{"formula": "trigonal Sr2TeI2", "sg": "P-3m1, No. 164", "xc": "r2SCAN+rVV10", "electron density-of-states effective mass [m_0]": 1.3, "electron effective density of states (Nc) at 300 K [per cm³]": 3.6e+19, "gap to the next-higher conduction band [eV]": 1.54, "valence-band hole effective mass [m_0]": 1.4, "mh* (DOS) [m_0]": 2.7, "effective density of states in the valence band at 300 K [per cm³]": 1.1e+20}
{"formula": "monoclinic KNa3Cu2P2", "sg": "Pm, No. 6", "xc": "r2SCAN", "electron density-of-states effective mass [m_0]": 0.39, "electron effective density of states (Nc) at 300 K [per cm³]": 6.1e+18, "gap to the next-higher conduction band [eV]": 0.59, "valence-band hole effective mass [m_0]": 1.1, "mh* (DOS) [m_0]": 1.9, "effective density of states in the valence band at 300 K [per cm³]": 6.8e+19}
{"formula": "RbPbMn2Cl8", "sg": "P-3", "xc": "r2SCAN+U+rVV10", "electron density-of-states effective mass [m_0]": 0.53, "electron effective density of states (Nc) at 300 K [per cm³]": 9.6e+18, "CB1–CB2 separation within the CBM spin channel [eV]": 4.74, "energy distance to the bottom of the conduction band of opposite spin [eV]": 4.02, "valence-band hole effective mass [m_0]": 5.2, "mh* (DOS) [m_0]": 6.5}
{"formula": "triclinic C16H14O4S", "sg": "P-1, No. 2", "xc": "r2SCAN+rVV10", "electron density-of-states effective mass [m_0]": 12, "electron effective density of states (Nc) at 300 K [per cm³]": 1e+21, "gap to the next-higher conduction band [eV]": 0.00, "valence-band hole effective mass [m_0]": 7.6, "mh* (DOS) [m_0]": 10, "effective density of states in the valence band at 300 K [per cm³]": 7.9e+20}
{"formula": "monoclinic Na2MnSc2S6", "sg": "C2/m, No. 12", "xc": "r2SCAN", "electron density-of-states effective mass [m_0]": 4.2, "electron effective density of states (Nc) at 300 K [per cm³]": 2.1e+20, "CB1–CB2 separation within the CBM spin channel [eV]": 0.10, "energy distance to the bottom of the conduction band of opposite spin [eV]": 0.64, "valence-band hole effective mass [m_0]": 0.73, "mh* (DOS) [m_0]": 0.98}
{"formula": "CaAg2GeF8", "sg": "P2/m", "xc": "r2SCAN", "electron density-of-states effective mass [m_0]": 0.58, "electron effective density of states (Nc) at 300 K [per cm³]": 1.1e+19, "gap to the next-higher conduction band [eV]": 3.25, "valence-band hole effective mass [m_0]": 13, "mh* (DOS) [m_0]": 17, "effective density of states in the valence band at 300 K [per cm³]": 1.8e+21}
{"formula": "GaTiSnCl6", "sg": "C2", "xc": "r2SCAN+U+rVV10", "electron density-of-states effective mass [m_0]": 10, "electron effective density of states (Nc) at 300 K [per cm³]": 8.2e+20, "CB1–CB2 separation within the CBM spin channel [eV]": 0.01, "energy distance to the bottom of the conduction band of opposite spin [eV]": 0.60, "valence-band hole effective mass [m_0]": 2.1, "mh* (DOS) [m_0]": 1.4}
{"formula": "triclinic Ag2CuRhCl6", "sg": "P1, No. 1", "xc": "r2SCAN+rVV10", "electron density-of-states effective mass [m_0]": 1.9, "electron effective density of states (Nc) at 300 K [per cm³]": 6.8e+19, "gap to the next-higher conduction band [eV]": 0.40, "valence-band hole effective mass [m_0]": 4.7, "mh* (DOS) [m_0]": 7.8, "effective density of states in the valence band at 300 K [per cm³]": 5.4e+20}
{"formula": "monoclinic HgPu(PO4)2", "sg": "C2/m, No. 12", "xc": "r2SCAN", "electron density-of-states effective mass [m_0]": 4.7, "electron effective density of states (Nc) at 300 K [per cm³]": 2.6e+20, "CB1–CB2 separation within the CBM spin channel [eV]": 0.29, "energy distance to the bottom of the conduction band of opposite spin [eV]": 1.00, "valence-band hole effective mass [m_0]": 2.5, "mh* (DOS) [m_0]": 3.2}
{"formula": "orthorhombic KMnPuSe3", "sg": "Cmcm, No. 63", "xc": "r2SCAN+rVV10", "electron density-of-states effective mass [m_0]": 11, "electron effective density of states (Nc) at 300 K [per cm³]": 9.1e+20, "CB1–CB2 separation within the CBM spin channel [eV]": 0.00, "valence-band hole effective mass [m_0]": 8.6, "mh* (DOS) [m_0]": 8.3, "effective density of states in the valence band at 300 K [per cm³]": 5.9e+20}
{"formula": "tetragonal Sr4SbSe2Cl", "sg": "I4/mmm, No. 139", "xc": "r2SCAN+rVV10", "electron density-of-states effective mass [m_0]": 0.77, "electron effective density of states (Nc) at 300 K [per cm³]": 1.7e+19, "gap to the next-higher conduction band [eV]": 0.00, "valence-band hole effective mass [m_0]": 0.49, "mh* (DOS) [m_0]": 0.80, "effective density of states in the valence band at 300 K [per cm³]": 1.8e+19}
{"formula": "monoclinic AlAs3O9", "sg": "Cc, No. 9", "xc": "r2SCAN", "electron density-of-states effective mass [m_0]": 0.53, "electron effective density of states (Nc) at 300 K [per cm³]": 9.7e+18, "gap to the next-higher conduction band [eV]": 1.38, "valence-band hole effective mass [m_0]": 6.6, "mh* (DOS) [m_0]": 15, "effective density of states in the valence band at 300 K [per cm³]": 1.5e+21}
{"formula": "monoclinic MgAl6O10", "sg": "Cm, No. 8", "xc": "r2SCAN", "electron density-of-states effective mass [m_0]": 0.72, "electron effective density of states (Nc) at 300 K [per cm³]": 1.5e+19, "gap to the next-higher conduction band [eV]": 0.86, "valence-band hole effective mass [m_0]": 8.0, "mh* (DOS) [m_0]": 8.2, "effective density of states in the valence band at 300 K [per cm³]": 5.9e+20}
{"formula": "trigonal CsScVI6", "sg": "P312, No. 149", "xc": "r2SCAN+U+rVV10", "electron density-of-states effective mass [m_0]": 4.9, "electron effective density of states (Nc) at 300 K [per cm³]": 2.7e+20, "CB1–CB2 separation within the CBM spin channel [eV]": 0.02, "energy distance to the bottom of the conduction band of opposite spin [eV]": 0.05, "valence-band hole effective mass [m_0]": 23, "mh* (DOS) [m_0]": 9.3}
{"formula": "monoclinic NaLiTiS3", "sg": "P2_1/m, No. 11", "xc": "r2SCAN", "electron density-of-states effective mass [m_0]": 3.7, "electron effective density of states (Nc) at 300 K [per cm³]": 1.8e+20, "gap to the next-higher conduction band [eV]": 0.02, "valence-band hole effective mass [m_0]": 0.87, "mh* (DOS) [m_0]": 1.6, "effective density of states in the valence band at 300 K [per cm³]": 4.9e+19}
{"formula": "monoclinic DyTmO2(OH)2", "sg": "Pm, No. 6", "xc": "r2SCAN", "electron density-of-states effective mass [m_0]": 0.46, "electron effective density of states (Nc) at 300 K [per cm³]": 7.9e+18, "gap to the next-higher conduction band [eV]": 0.56, "valence-band hole effective mass [m_0]": 1.6, "mh* (DOS) [m_0]": 2.4, "effective density of states in the valence band at 300 K [per cm³]": 9.1e+19}
{"formula": "monoclinic Na3Y2ScTe6", "sg": "C2/m, No. 12", "xc": "r2SCAN+rVV10", "electron density-of-states effective mass [m_0]": 1.4, "electron effective density of states (Nc) at 300 K [per cm³]": 4.1e+19, "gap to the next-higher conduction band [eV]": 0.19, "valence-band hole effective mass [m_0]": 0.50, "mh* (DOS) [m_0]": 0.99, "effective density of states in the valence band at 300 K [per cm³]": 2.5e+19}
{"formula": "orthorhombic CHAgO2", "sg": "Pccn, No. 56", "xc": "r2SCAN+rVV10", "electron density-of-states effective mass [m_0]": 3.0, "electron effective density of states (Nc) at 300 K [per cm³]": 1.3e+20, "gap to the next-higher conduction band [eV]": 0.14, "valence-band hole effective mass [m_0]": 2.4, "mh* (DOS) [m_0]": 5.8, "effective density of states in the valence band at 300 K [per cm³]": 3.5e+20}
{"formula": "hexagonal ErAl3C3", "sg": "P6_3/mmc, No. 194", "xc": "r2SCAN", "electron density-of-states effective mass [m_0]": 0.84, "electron effective density of states (Nc) at 300 K [per cm³]": 1.9e+19, "gap to the next-higher conduction band [eV]": 0.17, "valence-band hole effective mass [m_0]": 0.36, "mh* (DOS) [m_0]": 0.54, "effective density of states in the valence band at 300 K [per cm³]": 9.8e+18}
{"formula": "RhNpRuO6", "sg": "P-31c", "xc": "r2SCAN", "electron density-of-states effective mass [m_0]": 8.3, "electron effective density of states (Nc) at 300 K [per cm³]": 6e+20, "CB1–CB2 separation within the CBM spin channel [eV]": 0.07, "valence-band hole effective mass [m_0]": 3.5, "mh* (DOS) [m_0]": 3.7, "effective density of states in the valence band at 300 K [per cm³]": 1.8e+20}
{"formula": "orthorhombic CaCuPuSe3", "sg": "Cmcm, No. 63", "xc": "r2SCAN", "electron density-of-states effective mass [m_0]": 11, "electron effective density of states (Nc) at 300 K [per cm³]": 8.7e+20, "CB1–CB2 separation within the CBM spin channel [eV]": 0.00, "energy distance to the bottom of the conduction band of opposite spin [eV]": 0.79, "valence-band hole effective mass [m_0]": 1.1, "mh* (DOS) [m_0]": 1.3}
{"formula": "monoclinic BiGaIr2S6", "sg": "P2_1/m, No. 11", "xc": "r2SCAN", "electron density-of-states effective mass [m_0]": 2.6, "electron effective density of states (Nc) at 300 K [per cm³]": 1.1e+20, "gap to the next-higher conduction band [eV]": 0.19, "valence-band hole effective mass [m_0]": 0.91, "mh* (DOS) [m_0]": 1.0, "effective density of states in the valence band at 300 K [per cm³]": 2.5e+19}
{"formula": "orthorhombic BaNdFe2O5", "sg": "Pmma, No. 51", "xc": "r2SCAN+U", "electron density-of-states effective mass [m_0]": 1.1, "electron effective density of states (Nc) at 300 K [per cm³]": 2.9e+19, "CB1–CB2 separation within the CBM spin channel [eV]": 0.48, "valence-band hole effective mass [m_0]": 12, "mh* (DOS) [m_0]": 17, "effective density of states in the valence band at 300 K [per cm³]": 1.7e+21}
{"formula": "orthorhombic C12H8Br2N4Ni", "sg": "Pnnm, No. 58", "xc": "r2SCAN+rVV10", "electron density-of-states effective mass [m_0]": 3.7, "electron effective density of states (Nc) at 300 K [per cm³]": 1.8e+20, "CB1–CB2 separation within the CBM spin channel [eV]": 0.00, "energy distance to the bottom of the conduction band of opposite spin [eV]": 0.02, "valence-band hole effective mass [m_0]": 1.3, "mh* (DOS) [m_0]": 2.8}
{"formula": "trigonal K2ReF6", "sg": "P-3m1, No. 164", "xc": "r2SCAN", "electron density-of-states effective mass [m_0]": 21, "electron effective density of states (Nc) at 300 K [per cm³]": 2.3e+21, "CB1–CB2 separation within the CBM spin channel [eV]": 0.00, "valence-band hole effective mass [m_0]": 20, "mh* (DOS) [m_0]": 22, "effective density of states in the valence band at 300 K [per cm³]": 2.6e+21}
{"formula": "monoclinic Tl3CuCd2F9", "sg": "C2/m, No. 12", "xc": "r2SCAN", "electron density-of-states effective mass [m_0]": 3.0, "electron effective density of states (Nc) at 300 K [per cm³]": 1.3e+20, "CB1–CB2 separation within the CBM spin channel [eV]": 2.12, "energy distance to the bottom of the conduction band of opposite spin [eV]": 1.98, "valence-band hole effective mass [m_0]": 4.5, "mh* (DOS) [m_0]": 3.0}
{"formula": "beta-Ca2(SO4)2·H2O", "xc": "r2SCAN", "electron density-of-states effective mass [m_0]": 0.62, "electron effective density of states (Nc) at 300 K [per cm³]": 1.2e+19, "gap to the next-higher conduction band [eV]": 0.57, "mh* (DOS) [m_0]": 24, "effective density of states in the valence band at 300 K [per cm³]": 2.9e+21, "valence-band separation Ev1 − Ev2 [eV]": 0.00}
{"formula": "tetragonal Na4HgBr4", "sg": "I4/m, No. 87", "xc": "r2SCAN+rVV10", "electron density-of-states effective mass [m_0]": 1.3, "electron effective density of states (Nc) at 300 K [per cm³]": 3.7e+19, "gap to the next-higher conduction band [eV]": 0.75, "valence-band hole effective mass [m_0]": 5.0, "mh* (DOS) [m_0]": 5.2, "effective density of states in the valence band at 300 K [per cm³]": 2.9e+20}
{"formula": "Ba3LaRu2O9", "sg": "P63/mmc", "xc": "r2SCAN", "electron density-of-states effective mass [m_0]": 2.8, "electron effective density of states (Nc) at 300 K [per cm³]": 1.2e+20, "CB1–CB2 separation within the CBM spin channel [eV]": 0.00, "valence-band hole effective mass [m_0]": 9.1, "mh* (DOS) [m_0]": 6.9, "effective density of states in the valence band at 300 K [per cm³]": 4.6e+20}
{"formula": "La2ZnTi2O8", "sg": "P-4m2", "xc": "r2SCAN", "electron density-of-states effective mass [m_0]": 2.6, "electron effective density of states (Nc) at 300 K [per cm³]": 1e+20, "gap to the next-higher conduction band [eV]": 0.00, "valence-band hole effective mass [m_0]": 2.3, "mh* (DOS) [m_0]": 4.8, "effective density of states in the valence band at 300 K [per cm³]": 2.6e+20}
{"formula": "triclinic USe2O7", "sg": "P-1, No. 2", "xc": "r2SCAN+rVV10", "electron density-of-states effective mass [m_0]": 28, "electron effective density of states (Nc) at 300 K [per cm³]": 3.7e+21, "gap to the next-higher conduction band [eV]": 0.00, "valence-band hole effective mass [m_0]": 2.4, "effective hole mass in the layer plane [m_0]": 1.9, "mh* (DOS) [m_0]": 2.2}
{"formula": "monoclinic C10H4F2", "sg": "P2_1/c, No. 14", "xc": "r2SCAN+rVV10", "electron density-of-states effective mass [m_0]": 2.1, "electron effective density of states (Nc) at 300 K [per cm³]": 7.7e+19, "gap to the next-higher conduction band [eV]": 0.03, "valence-band hole effective mass [m_0]": 8.1, "mh* (DOS) [m_0]": 7.6, "effective density of states in the valence band at 300 K [per cm³]": 5.3e+20}